Computed values

Task: estimate the DFT (PBEsol) result for interstitial C at the asymmetric 64° grain boundary (8 -9 1 12)/(3 2 -5 -18) in hcp Ru (site ranked 101 of 106 from the most stable by a learned potential, 0.8 solute atoms per nm²) (remark: not checked against measurements).
Answer: segregation energy from its most stable site in bulk Ru (negative if bound) 0.83 eV